With r2SCAN, we obtain for In5SrZn2 (space group Immm, #71) a 3d-projected electron count per Zn site in the occupied bands of 10, an occupied Zn 3d band center relative to the Fermi level of -8.02 eV, a 5s-projected electron count per In site in the occupied bands of 1.3, an occupied In 5s band center relative to the Fermi level of -5.51 eV, a 5p-projected electron count per In site in the occupied bands of 2.4 and an occupied In 5p band center relative to the Fermi level of -3.47 eV. With r2SCAN+U, we obtain for NaLaNiWO6 (space group P21/m) a 5d-projected electron count per La site in the occupied bands of 1.1, a mean energy of the filled lanthanum 5d states measured from the valence band edge of -2.78 eV, a 4f-projected electron count per La site in the occupied bands of 0.2, a mean energy of the filled lanthanum 4f states measured from the valence band edge of -1.76 eV, a 3d-projected electron count per Ni site in the occupied bands of 8.2 and a mean energy of the filled nickel 3d states measured from the valence band edge of -2.33 eV. With r2SCAN+U, we obtain for Ba2Ca3Cu4O12Tl2 (space group I4/mmm, #139) a 3d-projected electron count per Cu site in the occupied bands of 9.2, a mean energy of the filled copper 3d states measured from the valence band edge of -4.12 eV, a 2p-projected electron count per O site in the occupied bands of 5.1 and a mean energy of the filled oxygen 2p states measured from the valence band edge of -3.00 eV. With r2SCAN, we obtain for Au2Pd8Te (space group Immm, #71) a 4d-projected electron count per Pd site in the occupied bands of 9.4, an occupied Pd 4d band center relative to the Fermi level of -2.41 eV, a 5d-projected electron count per Au site in the occupied bands of 9.7, an occupied Au 5d band center relative to the Fermi level of -3.91 eV, a 5s-projected electron count per Te site in the occupied bands of 1.7 and an occupied Te 5s band center relative to the Fermi level of -12.99 eV. Calculations on GeRhY (space group P-62m, #189) with r2SCAN yield a 4p-projected electron count per Ge site in the occupied bands of 3.0 and an occupied Ge 4p band center relative to the Fermi level of -2.75 eV. With r2SCAN, we obtain for AgFeNi6 (space group P4/mmm, #123) a 3d-projected electron count per Fe site in the occupied bands of 6.6, an occupied Fe 3d band center relative to the Fermi level of -3.54 eV, a 3d-projected electron count per Ni site in the occupied bands of 8.8, an occupied Ni 3d band center relative to the Fermi level of -2.07 eV, a 4d-projected electron count per Ag site in the occupied bands of 9.8 and an occupied Ag 4d band center relative to the Fermi level of -5.46 eV. With r2SCAN, we obtain for La2CuSbS5 (space group Ima2) a 5d-projected electron count per La site in the occupied bands of 1.8, a 4f-projected electron count per La site in the occupied bands of 0.2, a mean energy of the filled lanthanum 4f states measured from the valence band edge of -1.55 eV, a 3d-projected electron count per Cu site in the occupied bands of 9.7, a mean energy of the filled copper 3d states measured from the valence band edge of -1.64 eV and a 5s-projected electron count per Sb site in the occupied bands of 1.8. With r2SCAN, we obtain for Al2AuPd4Y (space group I4/mmm, #139) a 4d-projected electron count per Y site in the occupied bands of 2.0, an occupied Y 4d band center relative to the Fermi level of -3.46 eV, a 4d-projected electron count per Pd site in the occupied bands of 9.4, an occupied Pd 4d band center relative to the Fermi level of -3.80 eV, a 5d-projected electron count per Au site in the occupied bands of 9.6 and an occupied Au 5d band center relative to the Fermi level of -5.22 eV. Calculations on In3NiSi2Y3 (space group P-62m, #189) with r2SCAN yield a 4d-projected electron count per Y site in the occupied bands of 2.2, an occupied Y 4d band center relative to the Fermi level of -2.59 eV, a 3d-projected electron count per Ni site in the occupied bands of 8.9, an occupied Ni 3d band center relative to the Fermi level of -2.06 eV, a 5s-projected electron count per In site in the occupied bands of 1.0 and an occupied In 5s band center relative to the Fermi level of -6.55 eV. Calculations on Bi2F8Ra (space group C2/m, #12) with r2SCAN yield a 6s-projected electron count per Bi site in the occupied bands of 1.9, a mean energy of the filled bismuth 6s states measured from the valence band edge of -7.25 eV, a 6p-projected electron count per Bi site in the occupied bands of 0.9, a mean energy of the filled bismuth 6p states measured from the valence band edge of -4.21 eV, a 2p-projected electron count per F site in the occupied bands of 5.7 and a mean energy of the filled fluorine 2p states measured from the valence band edge of -2.79 eV. Calculations on AgZn3Al4 (space group C2/m) with r2SCAN yield a 4d-projected electron count per Ag site in the occupied bands of 9.8, an occupied Ag 4d band center relative to the Fermi level of -5.68 eV, a 3d-projected electron count per Zn site in the occupied bands of 10, an occupied Zn 3d band center relative to the Fermi level of -7.98 eV, a 3p-projected electron count per Al site in the occupied bands of 2.5 and an occupied Al 3p band center relative to the Fermi level of -4.49 eV. With r2SCAN, we obtain for CaPd4Si2 (space group P42/mnm, #136) a 4d-projected electron count per Pd site in the occupied bands of 9.3, an occupied Pd 4d band center relative to the Fermi level of -3.58 eV, a 3p-projected electron count per Si site in the occupied bands of 2.9 and an occupied Si 3p band center relative to the Fermi level of -3.84 eV. Calculations on Cs2I6Pd (space group I4/mmm, #139) with r2SCAN+rVV10 yield a 5p-projected electron count per Cs site in the occupied bands of 6.0, a mean energy of the filled cesium 5p states measured from the valence band edge of -7.61 eV, a 4d-projected electron count per Pd site in the occupied bands of 9.1, a mean energy of the filled palladium 4d states measured from the valence band edge of -2.53 eV, a 5p-projected electron count per I site in the occupied bands of 5.3 and a mean energy of the filled iodine 5p states measured from the valence band edge of -1.63 eV. With r2SCAN, we obtain for Zr2TiPd4As4 (space group Pm) a 4d-projected electron count per Zr site in the occupied bands of 3.0, an occupied Zr 4d band center relative to the Fermi level of -2.92 eV, a 3d-projected electron count per Ti site in the occupied bands of 2.9, an occupied Ti 3d band center relative to the Fermi level of -2.18 eV, a 4d-projected electron count per Pd site in the occupied bands of 9.2 and an occupied Pd 4d band center relative to the Fermi level of -3.71 eV. Calculations on La2YZnO (space group P4/mmm) with r2SCAN yield a 3d-projected electron count per Zn site in the occupied bands of 10, an occupied Zn 3d band center relative to the Fermi level of -6.67 eV, a 2p-projected electron count per O site in the occupied bands of 4.7 and an occupied O 2p band center relative to the Fermi level of -5.76 eV. Calculations on Cu4Sc3Ti (space group P4/mmm, #123) with r2SCAN yield a 3d-projected electron count per Sc site in the occupied bands of 2.0, an occupied Sc 3d band center relative to the Fermi level of -1.91 eV, a 3d-projected electron count per Ti site in the occupied bands of 3.0, an occupied Ti 3d band center relative to the Fermi level of -1.58 eV, a 3d-projected electron count per Cu site in the occupied bands of 9.7 and an occupied Cu 3d band center relative to the Fermi level of -3.39 eV. Calculations on S4Tm2Zn (space group Pnma, #62) with r2SCAN yield a 5d-projected electron count per Tm site in the occupied bands of 1.7, a 3d-projected electron count per Zn site in the occupied bands of 10, a mean energy of the filled zinc 3d states measured from the valence band edge of -5.98 eV, a 3p-projected electron count per S site in the occupied bands of 4.9 and a mean energy of the filled sulfur 3p states measured from the valence band edge of -1.93 eV. With r2SCAN, we obtain for Cu4MgTi (space group P4/mmm, #123) a 3d-projected electron count per Ti site in the occupied bands of 3.0, an occupied Ti 3d band center relative to the Fermi level of -1.95 eV, a 3d-projected electron count per Cu site in the occupied bands of 9.7 and an occupied Cu 3d band center relative to the Fermi level of -3.24 eV. With r2SCAN+rVV10, we obtain for K2NiTe2 (space group Immm, #71) a 5p-projected electron count per Te site in the occupied bands of 4.8 and a mean energy of the filled tellurium 5p states measured from the valence band edge of -2.44 eV. With r2SCAN, we obtain for NiPZr (space group P63/mmc, #194) a 4d-projected electron count per Zr site in the occupied bands of 3.2, an occupied Zr 4d band center relative to the Fermi level of -2.79 eV, a 3d-projected electron count per Ni site in the occupied bands of 8.8, an occupied Ni 3d band center relative to the Fermi level of -2.64 eV, a 3p-projected electron count per P site in the occupied bands of 3.9 and an occupied P 3p band center relative to the Fermi level of -4.75 eV. Calculations on Pd6Cu5Sn (space group Cmmm) with r2SCAN yield a 5p-projected electron count per Sn site in the occupied bands of 2.7 and an occupied Sn 5p band center relative to the Fermi level of -4.52 eV. Calculations on AsRuSe (space group P21/c, #14) with r2SCAN yield a 4p-projected electron count per Se site in the occupied bands of 4.1 and a mean energy of the filled selenium 4p states measured from the valence band edge of -4.36 eV. Calculations on Pb7SnTe8 (space group Fm-3m, #225) with r2SCAN+rVV10 yield a 6s-projected electron count per Pb site in the occupied bands of 1.9, a mean energy of the filled lead 6s states measured from the valence band edge of -8.01 eV, a 6p-projected electron count per Pb site in the occupied bands of 1.8, a 5s-projected electron count per Sn site in the occupied bands of 1.9, a mean energy of the filled tin 5s states measured from the valence band edge of -6.20 eV and a 5p-projected electron count per Sn site in the occupied bands of 1.9. With r2SCAN, we obtain for BH3Mg3O6 (space group P63/m, #176) a 1s-projected electron count per H site in the occupied bands of 0.3, a mean energy of the filled hydrogen 1s states measured from the valence band edge of -5.37 eV, a 2p-projected electron count per B site in the occupied bands of 1.0, a mean energy of the filled boron 2p states measured from the valence band edge of -3.94 eV, a 2p-projected electron count per O site in the occupied bands of 5.2 and a mean energy of the filled oxygen 2p states measured from the valence band edge of -2.47 eV.